Computed values

When the reaction Rh(Me-amd)(CO)2* → Rh(Me-amd)(CO)* + CO* on Rh(111) precovered with 10.2 Si per nm² (1.57 nm² cell, Me-amd: N,N'-dimethylacetamidinate) is calculated with rev-vdW-DF2 (remark: this method missed its lab check on clean surfaces' barriers; the barrier may be too high, as the path starts above the reactants' lowest state), the TS energy vs. gas-phase reactant is -2.51 eV.
When an ordered monolayer of the phosphonic acid C4H11O3P (R-PO(OH)2 → RPO3H* + ½ H2, R = butyl) on bare Pd(111) surface (4.36 molecules per nm², 2 per cell) is calculated with optB88-vdW on rev-vdW-DF2 geometries (remark: this kind of calculation missed its lab check; r2SCAN+rVV10's magnetism here may be an artefact; such changes were mostly too negative; noisy by about 0.05 eV), the coating-induced work function change is -1.18 eV.
We ran DD-r2SCAN on Nb on Hf's site in monoclinic HfO2 [P21/c] (in its lowest form at each charge) (remark: the supercell may bias an open shell's anisotropy; not checked against measurements) and found that its dE_f/dε_∥ ((001) biaxial strain, tension positive, charge state -1, E$_{F}$ = E$_{VBM}$) is -62 meV/% and its slope of defect formation energy vs. tensile strain, uniaxial stress along [100], charge -1, Fermi level at the valence band edge is -67 meV/%.
We ran r2SCAN with HSE06 band edges on a strontium atom occupying a gallium lattice site in zinc indium gallium oxide ZnInGaO$_{4}$ [R3m] (in the growth that favours it most, with chemical potentials relative to the elements of -5.3 eV for Sr and -3.76 eV for Ga) (remark: not converged with the cell's size; not checked against measurements) and found that its ΔE$_{f}$(q = +1) with the Fermi energy at the VBM is 3.23 eV.
We ran LAK on r2SCAN geometries on an O atom (bonded to 3 Ga; 3.22 Å from the defect) at an O vacancy holding one H (charge -1; as H on metal; the missing O was bonded to 2 Ga and 1 Zn; nearest metals Ga at 1.4 Å, Ga at 1.8 Å, Zn at 2.8 Å, Ga at 3.2 Å and Ga at 3.3 Å) in amorphous Ga-Zn oxide (Ga:Zn = 5:1) (remark: such values missed their lab check; a learned potential made the glass; metals trap two of the electrons) and found that its ¹⁷O quadrupole coupling constant (C_Q) is -3.26 MHz.
When a Ga atom (bonded to 5 O; 3.84 Å from the defect) at an O vacancy (charge +2; the missing O was bonded to 1 In, 2 Ga and 1 Zn; nearest metals In at 2.4 Å, Ga at 2.5 Å, Zn at 2.7 Å, Ga at 2.8 Å and Zn at 3.2 Å) in amorphous phase of In-Ga-Zn-O with 1:4:1 cation stoichiometry is calculated with r2SCAN (remark: such values missed their lab check; a learned potential made the glass; includes a lasting rearrangement of the glass), the gallium-71 quadrupolar coupling C_Q is -20.3 MHz and the η$_{Q}$ is 0.45.
When an O atom (of a hydroxyl; neighbours Zn at 2.00 Å (which has 4 O), Zn at 2.01 Å (4 O), Zn at 2.07 Å (5 O); H at 0.968 Å; 0.97 Å from the defect) at an O vacancy holding two H (charge +2; as one H on metal and a hydroxyl; the missing O was bonded to 3 In and 1 Zn; nearest metals Zn at 1.7 Å, In at 2.0 Å, In at 2.6 Å, In at 3.0 Å and In at 3.6 Å) in indium zinc oxide (amorphous, 1 In per 3 Zn) is calculated with r2SCAN (remark: such values missed their lab check; a learned potential made the glass), the ¹⁷O quadrupole coupling constant (C_Q) is -6.38 MHz and the η$_{Q}$ is 0.07.
We ran rev-vdW-DF2 on the band of the bend of SiH bonded to three Ge (2 modes per cell) at the reacting site after the step Si-H* + Hf(NMe2)4 → Si-Hf(NMe2)3* + HNMe2 on (2×1)-reconstructed Si$_{0.5}$Ge$_{0.5}$(100) surface with each dimer atom capped by a single H (1.2 nm² cell) (remark: not checked against measurements; one random arrangement of the alloy; the product may have lower forms) and found that its IR intensity per cell with the field normal to the surface is 0.4 km/mol.
When an O atom (bonded to 1 In and 3 Zn; 2.40 Å from the defect) at an O vacancy (charge 0; the missing O was bonded to 2 In and 2 Zn; nearest metals In at 1.4 Å, Zn at 1.7 Å, In at 2.6 Å, Zn at 2.7 Å and Zn at 3.0 Å) in amorphous In-Zn oxide (In:Zn = 1:1) is calculated with r2SCAN (remark: not checked against measurements; a learned potential made the glass; it may ionize in a larger cell; with the core hole its sign may differ), the initial-state ΔBE(O 1s) vs. the O mean in the defect-free film is -0.05 eV and the O 1s BE shift (initial state only, same atom, defective minus pristine) is 0.04 eV.
When the etch reaction ZnF2(s) + Hacnac(g) → ZnF(acnac)(g) + HF(g) (acnac = 4-iminopent-2-en-2-olate) of ZnF$_{2}$ bulk phase [P42/mnm] is calculated with rev-vdW-DF2//r2SCAN+rVV10 (remark: only r2SCAN+rVV10 has a lab check's verdict), the ΔE$_{rxn}$ per atom removed (overall reaction) is 1.71 eV.
We ran LAK on r2SCAN geometries on an O vacancy with one H 3.9 Å away (charge 0; as H on metal; the missing O was bonded to 1 In and 2 Ga; the metals nearest to the vacant site are Ga at 1.4 Å, In at 2.2 Å, In at 2.5 Å, In at 2.6 Å and In at 3.6 Å) in amorphous In-Ga oxide (In:Ga = 3:1) (remark: not checked against measurements; a learned potential made the glass; this form is never the stable one in HSE06) and found that its standard deviation of the full EPR spectrum due to In, Ga and H hyperfine splittings is 64.5 mT, its second-moment width √M$_{2}$ of the full In, Ga and H ESR hyperfine envelope omitting the nucleus with the largest share of M$_{2}$ is 44.1 mT and its unpaired-spin participation ratio relative to the cell size (about 180 atoms) is 0.052.
We ran optB86b-vdW on r2SCAN geometries on silicon diffusion via vacancies in intermetallic RuTi [Pm$\bar{3}$m] (on Ti's site, paired with a vacancy of Ti, rich limits set by the pure elements or spontaneous vacancies, ignoring other compounds) (remark: the same calculation in r2SCAN missed its lab check; an upper bound; diffusion in real samples may be far faster) and found that its activation energy of diffusion with equilibrium vacancies, Ru-rich is 4.60 eV and its activation energy of diffusion with equilibrium vacancies, Ti-rich is 6.13 eV.
We ran ωB97M-V//ωB97X-D3(BJ) on the gas-phase dissociation YH(NMe2)2⁺ → YH(NMe2)⁺ + NMe2 (remark: not checked against measurements) and found that its D(0 K) is 2.01 eV.
When a gallium atom occupying a magnesium lattice site in magnesium oxide MgO [Fm$\bar{3}$m] (net spin 1 μB at charge 0 and 0 μB at charge -1) is calculated with HSE06 (remark: one charge is never the lowest (negative U)), the configuration-coordinate difference ΔQ between the q = 0 and q = -1 equilibrium geometries is 1.47 amu^½ Å and the largest single-atom relaxation between charge states 0 and -1 is 0.13 Å.
We ran PBE0-D3(BJ) on r2SCAN+rVV10 geometries on the reaction W-O + HF → W-F + H-O of one molecule with one W-O bond in WO$_{3}$ (amorphous) (at one 1.93 Å bond picked as typical, with the attacked W bonded to 6 O, and the leaving O to 2 W at an angle of 109° to the bond) (remark: the same calculation in r2SCAN+rVV10 missed its lab check on reaction energies; a learned potential made the glass; its cells are open ones, with large voids; the search is unsure in glasses with a metal; the attacked bond doesn't fully break) and found that its ΔE$_{rxn}$ (vs. free molecule + empty glass, negative = favourable) is -0.13 eV.
When an Al atom (bonded to 4 O at 1.71 to 1.81 Å; 1.9 Å from the defect's centre; 1.9 Å into the amorphous Al2O3 from the interface) at an O vacancy (charge +2; at the interface) in a stack of Al$_{2}$O$_{3}$/cation-terminated In$_{0.5}$Ga$_{0.5}$As(001) is calculated with r2SCAN ΔSCF on HSE06 geometries (remark: atoms' shifts narrowly missed their lab check; one small model of the interface; the alloy is an ordered stand-in; the frozen core made Al's shifts 12% off in test molecules), the Al 2p CLS vs. the same atom with the defect absent is 1.05 eV.